C2Cl4N3P (Cmcm) was studied in HSE06+D3(BJ), where its calculated min. direct gap equals 4.865 eV.

Within LC-ωPBE, SrAuSe₂ (C2/m, No. 12) is found to have a calculated Eg of 5.41 eV.

Within G0W0+BSE, CO₂ (P6₂22, No. 180) is found to have a binding energy E_bind of the lowest momentum-direct exciton of 1.253 eV, an excitation energy of the lowest-lying bright excitonic state of 8.485 eV and a n at 589 nm including e–h interaction of 1.739. Measurements on CO2 (solid, Pa-3) find a refractive index of 1.41 (at 589 nm).

Cd₂Zn₂Hg₂S₃Se₃ (P1, No. 1) (P1 ordering, 75% unlike pairs) was studied in Stillinger-Weber (force field), where its B0 equals 64 GPa.

Mg₂ScWO₆ (C2/m, No. 12) was studied in PBEsol, where its formation energy from the elements equals -2.66 eV atom⁻¹.

UAs₂ (Pnma, No. 62) (+2.4% isotropic strain within the (100) plane) was studied in PBEsol, where its D(E) averaged from about 0.4 eV below to about 0.4 eV above EF equals 1.934 states/eV per atom, its spin polarisation near the Fermi level equals 79.45 %, its maximum site-projected spin moment equals 1.750 Bohr magnetons, its E_strain equals 8.088 meV per atom and its mean in-plane normal stress in the tension-positive convention equals 2.463 GPa. In the lab, unstrained UAs2 (P4/nmm) shows an ordered moment of 1.6 μB (for U, 4.2 K).

Si₂H₂Cl₄ (P2₁/c, No. 14) (+0.5% uniaxial deformation along [001]) was studied in RS-DDH, where its calculated Eg equals 7.46 eV.

Within HSEsol+SOC, CaAu4In2Sn (R-3m) (remark: doubtful: it relaxed to a cell whose proportions differ from the given one's by over 8%) is found to have a D(E) averaged from about 0.2 eV below to about 0.2 eV above EF of 0.311 states/eV per atom.